Computed values

[r2SCAN + SOC] TiFe4Si3 in P4/mmm, hole-type charge carriers (remark: The undoped crystal's own electrons and holes change the coefficient by 10 μV/K or more up to 10¹⁹ per cm³ at 300 K, up to 10²⁰ at 600 K and up to 10²⁰ at 900 K, and the second set's often at heavier doping and lower temperature too. Those values hang on the gap, and on giving electrons and holes the same relaxation time. HSE06 gives these bands a gap of 1.10 eV): Seebeck coefficient at 600 K (doping 1e+18 per cm³) = 154 μV/K, Seebeck coefficient at 600 K (doping 1e+19 per cm³) = 161 μV/K, Seebeck coefficient at 600 K (doping 1e+20 per cm³) = 169 μV/K, Seebeck coefficient at 600 K (doping 1e+21 per cm³) = 64 μV/K